DFT results

Within DFT (LDA), Cu2AsCl (P-6m2) (at 4 GPa) is found to have a density of states within about 0.4 eV of the Fermi level of 0.274 states/eV per atom.
C5Si7 (No. 156) ([1-100]–[0001] shear strain: +3.6%) was studied in DFT-PBEsol, where its density of states within about 0.4 eV of the Fermi level equals 0.181 states/eV per atom, its energy relative to the unstrained cell equals 4.338 meV/atom and its shear stress equals 3.286 GPa.
Zr2CN (No. 166) was studied in DFT-PBE, where its density of states within about 0.4 eV of the Fermi level equals 0.257 states/eV per atom.
Within DFT-r2SCAN, Al5BN3As3 (Cm) (at 3 GPa) (remark: doubtful) is found to have a density of states within about 0.4 eV of the Fermi level of 0.129 states/eV per atom.
Fe (No. 139) ([110]–[001] shear strain: +3.38%) was studied in DFT-PBE, where its density of states within about 0.4 eV of the Fermi level equals 1.274 states/eV per atom, its largest spin moment on one atom equals 1.571 μB, its energy relative to the unstrained cell equals 6.451 meV/atom and its shear stress equals 5.587 GPa. Measurements on unstrained Fe (γ (fcc)) find an ordered moment of 0.7 μB (for Fe, precipitates in fcc copper, 1.5-4.6 K, neutron diffraction).
Within DFT-PBE, Li2SrTa2S7 (I4/mmm) (at 2 GPa) (remark: doubtful: the average over energy may be far from the value at the Fermi level itself, and can even change the other way) is found to have a density of states within about 0.4 eV of the Fermi level of 0.145 states/eV per atom.
MoPt2Si3 (No. 26) was studied in DFT (LDA), where its density of states within about 0.4 eV of the Fermi level equals 0.225 states/eV per atom.
Nb2CN (No. 166) was studied in DFT-PBE, where its density of states within about 0.4 eV of the Fermi level equals 0.317 states/eV per atom.
Within DFT-PBE, NaSbSTe (No. 25) (P = 6 GPa) (remark: doubtful) is found to have a density of states within about 0.4 eV of the Fermi level of 0.211 states/eV per atom.
Nb2Co2CuAg (No. 51) ([100]–[010] shear strain: +4.5%) was studied in DFT-PBEsol, where its density of states within about 0.4 eV of the Fermi level equals 1.298 states/eV per atom, its spin polarisation near the Fermi level equals -2.55 %, its largest spin moment on one atom equals 0.451 μB, its energy relative to the unstrained cell equals 6.752 meV/atom and its shear stress equals 3.513 GPa.
Ti2Pt3Se10 (P-3m1) (+1.2% biaxial strain in the (0001) plane) was studied in optB88-vdW (remark: doubtful), where its density of states within about 0.4 eV of the Fermi level equals 0.306 states/eV per atom.
Within rev-vdW-DF2, W2Ti2SeSTe6 (Pm) (+0.75% biaxial strain in the (001) plane) is found to have a density of states within about 0.4 eV of the Fermi level of 0.445 states/eV per atom, an energy relative to the unstrained cell of 0.927 meV/atom and a mean in-plane stress, positive in tension of 0.898 GPa.
MgMn2S4 (No. 227) (uniaxial strain ∥ [110]: -4.5%, transverse dimensions constant) was studied in DFT (LDA), where its density of states within about 0.4 eV of the Fermi level equals 0.622 states/eV per atom, its spin polarisation near the Fermi level equals -88.16 %, its largest spin moment on one atom equals 1.928 μB, its energy relative to the unstrained cell equals 16.63 meV/atom and its uniaxial stress, positive in tension equals -7.147 GPa.
Within DFT-r2SCAN, La5In3 (P63/mcm) is found to have a density of states within about 0.4 eV of the Fermi level of 1.224 states/eV per atom.
Within r²SCAN+rVV10, L10 FePd (P4/mmm) (no spin) is found to have a density of states within about 0.4 eV of the Fermi level of 2.079 states/eV per atom.
NiCuSn2 (No. 164) (using the AuCuSn2 cell parameters) was studied in WC, where its density of states within about 0.4 eV of the Fermi level equals 0.509 states/eV per atom.
BaLa2Cu2O6 (No. 139) (using the SrLa2Cu2O6 cell parameters) was studied in revTPSS, where its density of states within about 0.4 eV of the Fermi level equals 0.177 states/eV per atom.
WMo7N8 (No. 156) ((0001)-plane biaxial strain: +0.5%) was studied in DFT (LDA), where its density of states within about 0.4 eV of the Fermi level equals 0.380 states/eV per atom.
V2Nb3Ta2C7 (R3m) (-2% uniaxial strain along [0001]) was studied in DFT-PBEsol, where its density of states within about 0.4 eV of the Fermi level equals 0.404 states/eV per atom, its energy relative to the unstrained cell equals 5.355 meV/atom and its uniaxial stress, positive in tension equals -8.513 GPa.
Fe2CoCu (Cmcm) was studied in DFT-PBEsol, where its density of states within about 0.4 eV of the Fermi level equals 0.811 states/eV per atom, its spin polarisation near the Fermi level equals -34.58 %, its largest spin moment on one atom equals 2.525 μB and its energy relative to the Pmmm order equals -12.89 meV/atom.
Within PBE+D2, FeCl2 (C2/m) (remark: not the ground state; doubtful) is found to have a density of states within about 0.4 eV of the Fermi level of 0.900 states/eV per atom.
Sn4GeSi7 (No. 8) (uniaxial strain ε = +1% along [010]) was studied in DFT-r2SCAN, where its density of states within about 0.4 eV of the Fermi level equals 0.091 states/eV per atom, its energy relative to the unstrained cell equals 0.714 meV/atom and its uniaxial stress, positive in tension equals 1.031 GPa.
Within DFT-PBEsol, CPb3 (Pm) (-3.6% uniaxial strain along [100], other dimensions held) is found to have a density of states within about 0.4 eV of the Fermi level of 0.373 states/eV per atom, an energy relative to the unstrained cell of 4.026 meV/atom and a uniaxial stress, positive in tension of -1.254 GPa.
TaBi2SbO10 (No. 99) (P = 1.5 GPa) was studied in DFT-PBEsol, where its density of states within about 0.4 eV of the Fermi level equals 0.220 states/eV per atom.